Simulation summary

1. rhombohedral intermetallic AlZn3 (R-3m), +1.5% equibiaxial strain in (0001): r2SCAN-L (remark: doubtful: the k-mesh, or the interpolation on it, may be too coarse) elastic strain energy 2.500 meV per atom, mean in-plane normal stress in the tension-positive convention 0.880 GPa
2. cubic scandium aluminum gallium nitride (Sc6AlGaN2) (Fm-3m): MS1 E_form -1.14 eV atom⁻¹
3. orthorhombic Ca2GeO4 (Ama2): hybrid DFT (HSE06) theoretical min. direct gap 5.282 eV
4. tetragonal LaTiBN (P4/nmm): r2SCAN+rVV10 E_form -0.95 eV atom⁻¹
5. 3R-AgAlO2, -1% equibiaxial strain in (0001): DFT (LDA) theoretical min. direct gap 2.729 eV
6. CoNiAgIr (Pmm2), +0.5% uniaxial strain along [010]: DFT (r2SCAN) volume per atom 13.7 Å³/atom
7. tetragonal calcium zinc germanide (CaZnGe) (P4/nmm), same cell size and shape as CaZnSn: DFT (r2SCAN) (remark: doubtful) phonon-limited basal-plane resistivity at 300 K 57.84 μΩ-cm, phonon resistivity ρ_ph parallel to c at T = 300 K 590.5 μΩ-cm, electron-phonon coupling constant λ 0.283, electronic mean free path at T = 300 K 8.706 nm
8. cubic vanadium palladium antimonide (VPdSb) (F-43m), P = 2.5 GPa: DFT-PBEsol (remark: without LO-TO splitting) highest optical phonon frequency at Γ 193 cm-1